Q: What does RPBE give for the (11-3) surface of YNi3Si2 (space group C2/m) (remark: on (11−3), next to Ni, Si and Y)?
A: The activation barrier E_a for N2(ads) dissociation calculated with the RPBE functional is 1.69 eV, the RPBE activation energy for N2 dissociation from the gas phase is 1.44 eV, the RPBE dissociative adsorption energy of N2 (adjacent fragments) is 0.21 eV and the RPBE transition-state energy for N2 dissociation is 1.437 eV.

Q: What does RPBE give for the (010) facet of orthorhombic Ti3CO2 (space group Fddd) (remark: on (010), next to Ti)?
A: The activation barrier E_a for N2(ads) dissociation calculated with the RPBE functional is 0.52 eV and the RPBE dissociative adsorption energy of N2 (adjacent fragments) is -1.39 eV.